{"compound": "amorphous In-Ga oxide (In:Ga = 1:1)", "system": "O atom (neighbours In at 2.04 Å (which has 5 O), In at 2.05 Å (6 O), In at 2.16 Å (5 O)), defect-free, quenched sample 6, 1 eV broadening, energy scale calibrated to ZnO's measured peak", "method": "r2SCAN with half a core hole", "remark": "such values missed their lab check; a learned potential made the glass", "onset of the O K-edge absorption (where the cross-section reaches 0.25 Mb) [eV]": 531.37, "centroid of the O K-edge absorption (over 528 to 548 eV) [eV]": 538.75, "peak energy of the O K-edge absorption (1st of 4 peaks) [eV]": 533.3, "peak energy of the O K-edge absorption (2nd of 4 peaks) [eV]": 534.8, "peak energy of the O K-edge absorption (3rd of 4 peaks) [eV]": 540.2, "peak energy of the O K-edge absorption (4th of 4 peaks) [eV]": 546.8}
{"compound": "non-crystalline In–Ga–Zn oxide with [In]:[Ga]:[Zn] = 2:2:1", "system": "O atom (neighbours Zn at 1.99 Å (which has 4 O), In at 2.12 Å (5 O), In at 2.21 Å (5 O), In at 2.25 Å (6 O)), pristine, quenched model 5, 1 eV broadening, energies calibrated against the measured ZnO peak", "method": "LAK with a full core hole on r2SCAN geometries", "remark": "such values missed their lab check; a learned potential made the glass", "onset of the O K-edge absorption (where the cross-section reaches 0.25 Mb) [eV]": 531.91, "centroid of the O K-edge absorption (over 528 to 548 eV) [eV]": 538.03, "peak energy of the O K-edge absorption (1st of 3 peaks) [eV]": 533.5, "peak energy of the O K-edge absorption (2nd of 3 peaks) [eV]": 536.7, "peak energy of the O K-edge absorption (3rd of 3 peaks) [eV]": 540.1}
{"compound": "amorphous In-Ga-O with In:Ga = 2:1", "system": "O atom (neighbours Ga at 1.84 Å (which has 4 O), In at 2.10 Å (5 O), In at 2.11 Å (5 O)), pristine, quenched model 8, 1 eV broadening, energies calibrated against the measured ZnO peak", "method": "r2SCAN with half a core hole", "remark": "such values missed their lab check; a learned potential made the glass", "onset of the O K-edge absorption (where the cross-section reaches 0.25 Mb) [eV]": 532.10, "centroid of the O K-edge absorption (over 528 to 548 eV) [eV]": 538.66, "peak energy of the O K-edge absorption (the only peak) [eV]": 536.8}
{"compound": "non-crystalline In–Ga–Zn oxide with [In]:[Ga]:[Zn] = 1:1:4", "system": "O atom (neighbours Zn at 1.95 Å (which has 4 O), In at 2.12 Å (4 O), In at 2.15 Å (4 O), Zn at 2.26 Å (4 O); 2.56 Å from the defect) at an O vacancy (charge 0; the missing O was bonded to 1 In, 1 Ga and 2 Zn; nearest metals Ga at 1.6 Å, Zn at 1.7 Å, In at 2.1 Å, Zn at 2.6 Å and Ga at 3.3 Å), broadening = 1 eV, energy calibrated to expt. ZnO peak", "method": "r2SCAN with a full core hole", "remark": "such values missed their lab check; a learned potential made the glass", "onset of the O K-edge absorption (where the cross-section reaches 0.25 Mb) [eV]": 531.43, "centroid of the O K-edge absorption (over 528 to 548 eV) [eV]": 538.27, "peak energy of the O K-edge absorption (1st of 3 peaks) [eV]": 533.0, "peak energy of the O K-edge absorption (2nd of 3 peaks) [eV]": 535.7, "peak energy of the O K-edge absorption (3rd of 3 peaks) [eV]": 545.9}
{"compound": "amorphous InGaZnO4 (cooled at 3 K/ps)", "system": "O atom (neighbours Ga at 1.86 Å (which has 4 O), Ga at 1.89 Å (4 O), In at 2.17 Å (4 O); 2.4 Å from the defect) at an O vacancy (charge 0; the missing O was bonded to 2 In and 1 Ga; nearest metals In at 1.4 Å, In at 2.3 Å, Ga at 2.4 Å, In at 3.1 Å and Zn at 3.2 Å), 1 eV broadening, energy scale calibrated to ZnO's measured peak", "method": "LAK with a full core hole on r2SCAN geometries", "remark": "such values missed their lab check; a learned potential made the glass", "onset of the O K-edge absorption (where the cross-section reaches 0.25 Mb) [eV]": 531.86, "centroid of the O K-edge absorption (over 528 to 548 eV) [eV]": 538.71, "peak energy of the O K-edge absorption (1st of 3 peaks) [eV]": 535.7, "peak energy of the O K-edge absorption (2nd of 3 peaks) [eV]": 538.5, "peak energy of the O K-edge absorption (3rd of 3 peaks) [eV]": 544.8}
{"compound": "non-crystalline In–Ga–Zn oxide with [In]:[Ga]:[Zn] = 1:4:1", "system": "O atom (neighbours Ga at 1.83 Å (which has 4 O), Ga at 1.92 Å (5 O), Ga at 1.94 Å (5 O)), pristine, quenched model 3, 1 eV broadening, energies calibrated against the measured ZnO peak", "method": "r2SCAN with half a core hole", "remark": "such values missed their lab check; a learned potential made the glass", "onset of the O K-edge absorption (where the cross-section reaches 0.25 Mb) [eV]": 532.78, "centroid of the O K-edge absorption (over 528 to 548 eV) [eV]": 539.70, "peak energy of the O K-edge absorption (1st of 4 peaks) [eV]": 534.7, "peak energy of the O K-edge absorption (2nd of 4 peaks) [eV]": 538.1, "peak energy of the O K-edge absorption (3rd of 4 peaks) [eV]": 542.5, "peak energy of the O K-edge absorption (4th of 4 peaks) [eV]": 546.3}
{"compound": "amorphous In-Zn-O with In:Zn = 1:3", "system": "O atom (neighbours Zn at 1.94 Å (which has 3 O), Zn at 2.01 Å (4 O), Zn at 2.02 Å (4 O), Zn at 2.15 Å (4 O); 1.52 Å from the defect) at an O vacancy (charge +2; the missing O was bonded to 4 Zn; nearest metals Zn at 1.8 Å, Zn at 1.9 Å, Zn at 2.0 Å, Zn at 2.1 Å and Zn at 3.0 Å), broadening = 1 eV, energy calibrated to expt. ZnO peak", "method": "r2SCAN with a full core hole", "remark": "such values missed their lab check; a learned potential made the glass", "onset of the O K-edge absorption (where the cross-section reaches 0.25 Mb) [eV]": 531.76, "centroid of the O K-edge absorption (over 528 to 548 eV) [eV]": 538.43, "peak energy of the O K-edge absorption (1st of 3 peaks) [eV]": 533.5, "peak energy of the O K-edge absorption (2nd of 3 peaks) [eV]": 536.1, "peak energy of the O K-edge absorption (3rd of 3 peaks) [eV]": 543.2}
{"compound": "non-crystalline In–Ga–Zn oxide with [In]:[Ga]:[Zn] = 5:1:3", "system": "O atom (neighbours Ga at 1.79 Å (which has 4 O), Zn at 1.92 Å (5 O), In at 2.20 Å (6 O)), pristine, quenched model 5, 1 eV broadening, energies calibrated against the measured ZnO peak", "method": "LAK with a full core hole on r2SCAN geometries", "remark": "such values missed their lab check; a learned potential made the glass", "onset of the O K-edge absorption (where the cross-section reaches 0.25 Mb) [eV]": 531.89, "centroid of the O K-edge absorption (over 528 to 548 eV) [eV]": 538.38, "peak energy of the O K-edge absorption (1st of 3 peaks) [eV]": 534.3, "peak energy of the O K-edge absorption (2nd of 3 peaks) [eV]": 539.0, "peak energy of the O K-edge absorption (3rd of 3 peaks) [eV]": 543.0}
{"compound": "amorphous Ga-Zn-O with Ga:Zn = 1:5", "system": "O atom (neighbours Ga at 1.81 Å (which has 4 O), Zn at 1.96 Å (4 O), Zn at 2.08 Å (5 O)), defect-free, quenched sample 6, rearranged to a lower-energy structure, broadened by 1 eV, energy axis aligned to the experimental ZnO peak", "method": "LAK with a full core hole on r2SCAN geometries", "remark": "such values missed their lab check; a learned potential made the glass", "onset of the O K-edge absorption (where the cross-section reaches 0.25 Mb) [eV]": 531.95, "centroid of the O K-edge absorption (over 528 to 548 eV) [eV]": 538.35, "peak energy of the O K-edge absorption (the only peak) [eV]": 534.4}
{"compound": "amorphous In-Ga-O with In:Ga = 1:5", "system": "O atom (neighbours Ga at 1.80 Å (which has 4 O), Ga at 1.85 Å (5 O), Ga at 1.93 Å (5 O)), pristine, quenched model 1, 1 eV broadening, energies calibrated against the measured ZnO peak", "method": "r2SCAN with half a core hole", "remark": "such values missed their lab check; a learned potential made the glass", "onset of the O K-edge absorption (where the cross-section reaches 0.25 Mb) [eV]": 533.39, "centroid of the O K-edge absorption (over 528 to 548 eV) [eV]": 539.75, "peak energy of the O K-edge absorption (1st of 3 peaks) [eV]": 535.0, "peak energy of the O K-edge absorption (2nd of 3 peaks) [eV]": 538.5, "peak energy of the O K-edge absorption (3rd of 3 peaks) [eV]": 542.2}
{"compound": "amorphous In-Zn-O with In:Zn = 1:5", "system": "O atom (neighbours Zn at 1.96 Å (which has 4 O), Zn at 2.01 Å (4 O), Zn at 2.06 Å (4 O), Zn at 2.08 Å (5 O)), pristine, quenched model 3, 1 eV broadening, energies calibrated against the measured ZnO peak", "method": "r2SCAN with a full core hole", "remark": "such values missed their lab check; a learned potential made the glass", "onset of the O K-edge absorption (where the cross-section reaches 0.25 Mb) [eV]": 531.76, "centroid of the O K-edge absorption (over 528 to 548 eV) [eV]": 538.38, "peak energy of the O K-edge absorption (1st of 3 peaks) [eV]": 533.8, "peak energy of the O K-edge absorption (2nd of 3 peaks) [eV]": 536.3, "peak energy of the O K-edge absorption (3rd of 3 peaks) [eV]": 541.9}
{"compound": "amorphous In-Ga-O with In:Ga = 3:1", "system": "O atom (of a hydroxyl; neighbours In at 2.19 Å (which has 5 O), In at 2.21 Å (6 O); H at 0.972 Å; 0.97 Å from the defect) at interstitial H (charge +1; as a hydroxyl; nearest metals In at 2.4 Å, In at 2.6 Å, Ga at 2.8 Å, In at 2.8 Å and In at 3.0 Å), broadening = 1 eV, energy calibrated to expt. ZnO peak", "method": "LAK with a full core hole on r2SCAN geometries", "remark": "such values missed their lab check; a learned potential made the glass; includes a lasting rearrangement of the glass", "onset of the O K-edge absorption (where the cross-section reaches 0.25 Mb) [eV]": 533.17, "centroid of the O K-edge absorption (over 528 to 548 eV) [eV]": 539.06, "peak energy of the O K-edge absorption (1st of 2 peaks) [eV]": 535.4, "peak energy of the O K-edge absorption (2nd of 2 peaks) [eV]": 538.3}